DFT results

We ran r2SCAN meta-GGA on Ag$_{5}$AsO$_{6}$ in No. 12 and found that its shortest As–O distance is 1.85 Å and its shortest Ag–O distance is 2.26 Å.
We ran r2SCAN meta-GGA on La9AlGe3S21 in R3 and found that its shortest Ge–S distance is 2.18 Å, its shortest Al–S distance is 2.46 Å and its shortest La–S distance is 2.81 Å.
We ran r2SCAN meta-GGA on MoAs$_{4}$ in No. 15 and found that its NN As–As separation is 2.43 Å and its shortest Mo–As distance is 2.48 Å.
We ran r2SCAN meta-GGA on Sr3GaSn2 in Pnma and found that its shortest Ga–Sn distance is 2.78 Å, its shortest Sr–Ga distance is 3.13 Å and its shortest Sr–Sn distance is 3.38 Å.
We ran r2SCAN meta-GGA on Sr$_{2}$AgZn$_{3}$Ge$_{4}$ in No. 115 and found that its shortest Zn–Ge distance is 2.48 Å, its shortest Ag–Ge distance is 2.64 Å and its shortest Sr–Ge distance is 3.33 Å.
When Ca$_{4}$Te$_{3}$Br$_{2}$ in No. 12 is calculated with r²SCAN+rVV10, the shortest Ca–Br distance is 2.93 Å and the shortest Ca–Te distance is 3.08 Å.
We ran r2SCAN meta-GGA on LiCuNpO4 in Imma and found that its shortest Cu–O distance is 1.85 Å, its shortest Np–O distance is 1.85 Å and its shortest Li–O distance is 1.99 Å.
We ran r²SCAN+U on Bi$_{2}$CoTiO$_{6}$ in No. 14 and found that its shortest Ti–O distance is 1.98 Å, its shortest Co–O distance is 2.10 Å and its shortest Bi–O distance is 2.26 Å.
We ran r²SCAN+rVV10 on Cs$_{2}$USb$_{2}$S$_{6}$ in No. 12 and found that its shortest U–S distance is 2.41 Å, its shortest Sb–S distance is 2.42 Å and its shortest Cs–S distance is 3.47 Å.
We ran r2SCAN meta-GGA on Tl3Mg2US6 in #12 and found that its shortest U–S distance is 2.63 Å, its shortest Mg–S distance is 2.65 Å and its shortest Tl–S distance is 3.20 Å.
When Fe$_{3}$Sb$_{2}$O$_{4}$Br$_{4}$ in No. 64 is calculated with r²SCAN+U+rVV10, the shortest Fe–O distance is 1.92 Å, the shortest Sb–O distance is 1.95 Å and the shortest Fe–Br distance is 2.65 Å.
When FeSnF$_{6}$ in No. 12 is calculated with r²SCAN+U, the shortest Sn–F distance is 1.96 Å and the shortest Fe–F distance is 2.01 Å.
When BaTeO3 in P21 is calculated with r2SCAN meta-GGA, the shortest Te–O distance is 1.86 Å and the shortest Ba–O distance is 2.57 Å.
We ran r²SCAN+U on Li4Ni3SnO8 in C2/m and found that its shortest Ni–O distance is 1.92 Å, its shortest Sn–O distance is 2.03 Å and its shortest Li–O distance is 2.04 Å.
We ran r2SCAN meta-GGA on Y$_{6}$C$_{3}$Se$_{2}$ in No. 12 and found that its shortest Y–C distance is 2.48 Å and its shortest Y–Se distance is 2.91 Å.
We ran r²SCAN+rVV10 on Bi4SbS7 in Cm and found that its shortest Sb–S distance is 2.55 Å and its shortest Bi–S distance is 2.72 Å.